{"compound": "hexagonal boron nitride", "system": "Si-for-B substitution neighboring a B-on-N antisite, at the measured lattice, charge +1, atom: N with 2 B at 1.45 to 1.46 Å and 1 Si at 1.70 Å, 1.6 Å from the defect", "method": "r²SCAN", "Bader charge of N (ground state) [e]": -2.23, "change in the Bader charge of N (from the perfect crystal) [e]": -0.01}
{"compound": "pristine AlN(10-10)", "system": "N atom (in C6H18N3Ti; bonded to 2 C and Ti) of the adsorbed product of the step Ti(NMe2)4 → Ti(NMe2)3* + NMe2*, coverage = 1.08/nm2", "method": "r2SCAN on r2SCAN+rVV10 geometries", "remark": "the product may have lower forms", "Bader charge of N (ground state) [e]": -1.22, "Bader charge of N (with the core hole, counting its charge) [e]": -1.19, "adsorbate's gain of Bader electrons with the core hole (which overstates the charge transfer)": 0.33}
{"compound": "β-Si3N4(10-10) with 4.5 NH2 and 4.5 NH per nm²", "system": "surface N atom (bonded to 2 H and Si, and to Zr of the adsorbate; donating an H bond to N; level with the adsorbate-free surface's top heavy atom; one of 2 alike) beside intact adsorbed ZrCl4, coverage 0.76 per nm²", "method": "r2SCAN on r2SCAN+rVV10 geometries", "Bader charge of N (ground state) [e]": -1.66, "Bader charge of N (with the core hole, counting its charge) [e]": -1.47}
{"compound": "bare W(110)", "system": "N atom (bonded to 2 C and Ta, and to W of the surface; one of 3 alike) of intact adsorbed Ta(NMe2)5, coverage 0.88 per nm²", "method": "r2SCAN on r2SCAN+rVV10 geometries", "remark": "partly dissociated, with a bond stretched by over 18%; at best metastable, as a reacted form is lower", "Bader charge of N (ground state) [e]": -1.27, "Bader charge of N (with the core hole, counting its charge) [e]": -1.21, "adsorbate's gain of Bader electrons with the core hole (which overstates the charge transfer)": 0.67, "range of the initial-state N 1s shifts over the like atoms (highest less lowest) [eV]": 0.08}
{"compound": "sinoite (disilicon dinitride oxide)", "system": "N vacancy, charge +3, atom: N with 4 Si at 1.79 to 2.04 Å, 4.5 Å from the defect", "method": "r²SCAN", "remark": "metastable, as the same atoms form a lower defect; a lower, rearranged state exists", "Bader charge of N (ground state) [e]": -2.30, "change in the Bader charge of N (from the perfect crystal) [e]": 0.01}
{"compound": "ZrO2(-111) (monoclinic, hydroxylated, bridging OH at 4.5 nm⁻²)", "system": "N atom (bonded to 3 C; one of 2 alike) of intact adsorbed 1,3-dimethylimidazol-2-ylidene, coverage = 0.75/nm2", "method": "r2SCAN on r2SCAN+rVV10 geometries", "remark": "a bond of the surface opens", "Bader charge of N (ground state) [e]": -1.31, "Bader charge of N (with the core hole, counting its charge) [e]": -1.21, "adsorbate's gain of Bader electrons with the core hole (which overstates the charge transfer)": 0.15, "range of the initial-state N 1s shifts over the like atoms (highest less lowest) [eV]": 0.10}
{"compound": "bare, unpassivated NiSi(010) (space group No. 62, Pnma setting, b shortest)", "system": "N atom (in C3H10NSi; bonded to H and Si, and to Si of the surface) of reacted SiMe3(NHSiMe3) (split into C3H9Si (on Si) and C3H10NSi (on Si)), coverage = 0.44/nm2", "method": "r2SCAN on r2SCAN+rVV10 geometries", "remark": "the thin slab distorts; the surface is metastable, as it has a lower form; other products may be lower", "Bader charge of N (ground state) [e]": -1.95, "Bader charge of N (with the core hole, counting its charge) [e]": -1.57, "adsorbate's gain of Bader electrons with the core hole (which overstates the charge transfer)": 0.44}
{"compound": "pristine TiN(100)", "system": "surface N atom (bonded to 5 Ti, and to Al of the adsorbate; level with the adsorbate-free surface's top heavy atom) beside the adsorbed product of the step AlEt3 → AlEt2* + Et*, coverage = 0.86/nm2", "method": "r2SCAN on r2SCAN+rVV10 geometries", "remark": "the product may have lower forms", "Bader charge of N (ground state) [e]": -2.04, "Bader charge of N (with the core hole, counting its charge) [e]": -1.63}
{"compound": "monoclinic HfO2(010) slab contacted on both sides by TiN(001)", "system": "N atom (bonded to 5 Ti at 2.09 to 2.21 Å and 1 Hf at 2.16 Å; 3.0 Å from the defect's centre; in the electrode's outer plane) at F on N's site (in the electrode's outer plane) in a stack", "method": "r²SCAN", "remark": "one small model of the interface; the stack has a lower, rebuilt form", "Bader charge of N (ground state) [e]": -1.88}
{"compound": "wurtzite gallium mononitride", "system": "N self-interstitial neighboring an Al-for-Ga substitution, charge +3, atom: N with 1 N at 1.14 Å and 1 Al at 1.92 Å, part of the defect", "method": "r²SCAN", "Bader charge of N (ground state) [e]": -0.24}
{"compound": "amorphous InGaZnO4 bearing 6.9 OH groups per square nanometer", "system": "N atom (in C8H19N2Ta; bonded to 2 C and Ta) of the adsorbed product of the step O-H* + O-Ta(NtBu)(NEt2)2* → (O)2Ta(NtBu)(NEt2)* + HNEt2 (earlier: Ta(NtBu)(NEt2)3 binds at O-H and loses NEt2 as HNEt2), coverage = 0.86/nm2", "method": "r2SCAN on r2SCAN+rVV10 geometries", "remark": "one small patch, and a learned potential made the glass; the surface is metastable, as it has a lower form; the product may have lower forms", "Bader charge of N (ground state) [e]": -1.26, "Bader charge of N (with the core hole, counting its charge) [e]": -1.17, "adsorbate's gain of Bader electrons with the core hole (which overstates the charge transfer)": 0.20}